Relaxed structures from a DFT study of Os on Ga's site in InGaAs2 (P-4m2); In and Ga in alternate (001) planes (the real alloy is mostly random)

They can include metastable forms, forms that only their symmetry keeps from distorting, and reference structures, such as a clean host or a free molecule. Many lattices were held, and may come from another functional. Learned potentials proposed many of the starting structures, and made any amorphous part.

A supercell with the defect (108 As, 53 Ga, 54 In and 1 Os atoms, charge +1), relaxed in r2SCAN:
216
Lattice="12.459 -12.459 0 12.459 12.459 0 0 0 17.7673" pbc="T T T"
In 8.304 -8.301 0.004
In 8.305 -4.151 -0.002
In 8.307 0 0.004
In 12.46 0.002 0.001
In 16.611 0.002 0.001
In 20.764 0 0.004
In 8.308 4.158 0.004
In 12.46 4.154 0.001
In 16.611 4.154 0.001
In 8.307 8.308 -0.002
As 8.304 -6.225 1.608
As 12.452 -6.223 1.606
As 16.62 -6.223 1.606
As 4.16 -2.081 1.606
As 8.308 -2.076 1.607
As 12.458 -2.076 1.609
As 16.613 -2.076 1.609
As 20.763 -2.076 1.607
As 8.287 2.079 1.607
As 12.451 2.078 1.609
As 16.619 2.078 1.609
As 20.783 2.079 1.607
As 8.308 6.234 1.608
As 12.458 6.232 1.608
As 16.613 6.232 1.608
As 12.452 10.378 1.606
As 12.541 -10.38 1.663
As 4.07 2.079 1.663
Ga 14.536 -6.238 2.931
Ga 2.076 -2.076 2.934
Ga 10.375 -6.225 2.961
Ga 6.236 -2.088 2.96
Ga 10.382 -2.08 2.961
Ga 14.535 -2.092 2.956
Ga 18.689 -2.081 2.961
Os 2.076 2.067 2.952
Ga 6.23 2.075 2.992
Ga 10.373 2.073 2.967
Ga 14.535 2.072 2.963
Ga 18.698 2.072 2.967
Ga 22.841 2.074 2.992
Ga 6.237 6.234 2.961
Ga 10.383 6.226 2.96
Ga 14.536 6.237 2.956
Ga 18.688 6.226 2.96
Ga 10.376 10.371 2.96
As 14.535 -8.406 4.253
As 10.376 -8.301 4.317
As 6.232 -4.158 4.315
As 10.381 -4.153 4.316
As 14.536 -4.179 4.314
As 18.69 -4.153 4.316
As 6.234 -0.01 4.316
As 10.381 -0.003 4.314
As 14.535 -0.011 4.312
As 18.689 -0.003 4.314
As 22.837 -0.01 4.317
As 2.076 0.087 4.262
As 6.236 4.158 4.317
As 10.381 4.151 4.314
As 14.535 4.157 4.311
As 18.689 4.151 4.314
As 10.38 8.301 4.315
As 14.536 8.323 4.315
In 12.444 -12.439 5.926
In 12.445 -8.323 5.923
In 4.155 -4.152 5.918
In 8.306 -4.151 5.923
In 12.458 -4.15 5.919
In 16.613 -4.15 5.919
In 4.168 0.02 5.926
In 8.314 0.002 5.932
In 12.46 0.002 5.922
In 16.61 0.002 5.922
In 20.756 0.002 5.932
In 4.167 4.136 5.923
In 8.316 4.156 5.934
In 12.461 4.154 5.922
In 16.61 4.154 5.922
In 20.755 4.156 5.934
In 8.306 8.308 5.924
In 12.457 8.307 5.918
As 12.458 -10.381 7.541
As 8.306 -6.225 7.532
As 12.469 -6.233 7.518
As 16.602 -6.233 7.518
As 4.144 -2.071 7.52
As 8.306 -2.077 7.532
As 12.46 -2.076 7.528
As 16.611 -2.076 7.528
As 20.764 -2.077 7.532
As 4.153 2.078 7.541
As 8.308 2.078 7.534
As 12.46 2.079 7.529
As 16.611 2.078 7.529
As 20.763 2.078 7.533
As 8.306 6.234 7.532
As 12.46 6.233 7.528
As 16.611 6.233 7.528
As 12.468 10.387 7.52
Ga 10.385 -6.24 8.878
Ga 14.535 -6.236 8.884
Ga 2.076 -2.077 8.885
Ga 6.23 -2.071 8.878
Ga 10.385 -2.082 8.884
Ga 14.535 -2.081 8.883
Ga 18.686 -2.082 8.884
Ga 22.84 -2.071 8.878
Ga 2.076 2.073 8.894
Ga 6.239 2.074 8.892
Ga 10.387 2.073 8.886
Ga 14.535 2.073 8.884
Ga 18.684 2.073 8.886
Ga 22.832 2.074 8.892
Ga 6.227 6.219 8.878
Ga 10.384 6.228 8.884
Ga 14.536 6.227 8.883
Ga 18.687 6.228 8.884
As 10.382 -8.308 10.239
As 14.535 -8.308 10.24
As 6.226 -4.15 10.234
As 10.383 -4.16 10.234
As 14.535 -4.158 10.235
As 18.688 -4.161 10.234
As 2.076 -0.003 10.24
As 6.23 -0.002 10.24
As 10.383 -0.004 10.238
As 14.535 -0.003 10.237
As 18.687 -0.004 10.238
As 22.84 -0.002 10.24
As 6.23 4.151 10.239
As 10.384 4.152 10.238
As 14.536 4.151 10.237
As 18.687 4.152 10.238
As 10.386 8.309 10.234
As 14.536 8.305 10.236
In 8.304 -8.305 11.846
In 12.458 -8.304 11.845
In 4.152 -4.153 11.844
In 8.306 -4.152 11.844
In 12.458 -4.149 11.842
In 16.613 -4.149 11.842
In -0.001 0 11.845
In 4.153 0 11.845
In 8.308 0.001 11.847
In 12.46 0.003 11.845
In 16.611 0.003 11.845
In 20.763 0.001 11.847
In 4.154 4.155 11.845
In 8.308 4.154 11.846
In 12.461 4.154 11.845
In 16.61 4.154 11.845
In 8.307 8.307 11.844
In 12.46 8.306 11.844
As 12.458 -10.381 13.45
As 8.311 -6.231 13.456
As 12.46 -6.227 13.451
As 16.611 -6.227 13.451
As 4.152 -2.075 13.452
As 8.301 -2.075 13.456
As 12.458 -2.074 13.452
As 16.613 -2.074 13.452
As 20.77 -2.075 13.456
As 4.153 2.078 13.45
As 8.304 2.078 13.456
As 12.458 2.078 13.454
As 16.613 2.078 13.454
As 20.767 2.078 13.456
As 8.301 6.228 13.457
As 12.458 6.23 13.452
As 16.613 6.23 13.452
As 12.459 10.384 13.452
Ga 10.387 -10.386 14.805
Ga 10.392 -6.232 14.81
Ga 14.535 -6.224 14.798
Ga 18.679 -6.232 14.81
Ga 6.223 -2.079 14.81
Ga 10.381 -2.078 14.805
Ga 14.535 -2.076 14.803
Ga 18.69 -2.078 14.805
Ga 2.076 2.072 14.796
Ga 6.225 2.073 14.805
Ga 10.382 2.073 14.807
Ga 14.535 2.073 14.806
Ga 18.689 2.073 14.807
Ga 10.381 6.225 14.805
Ga 14.536 6.222 14.803
Ga 18.69 6.225 14.806
Ga 10.389 10.38 14.81
Ga 14.535 10.371 14.799
As 14.536 -8.309 16.15
As 10.385 -8.317 16.17
As 6.231 -4.156 16.159
As 10.38 -4.155 16.16
As 14.536 -4.154 16.157
As 18.691 -4.155 16.16
As 2.076 -0.003 16.15
As 6.226 0.006 16.17
As 10.381 -0.002 16.162
As 14.535 -0.002 16.161
As 18.69 -0.002 16.162
As 22.845 0.007 16.17
As 6.227 4.142 16.17
As 14.535 4.15 16.161
As 10.382 4.15 16.162
As 18.689 4.15 16.162
As 10.381 8.303 16.159
As 14.535 8.301 16.157
In 12.475 -8.289 17.764
In 16.596 -8.289 17.765
In 12.459 -4.142 17.758
In 16.612 -4.142 17.758
In 0.016 -0.013 17.765
In 4.137 -0.013 17.765
In 12.459 8.299 17.758
In 16.611 8.299 17.758
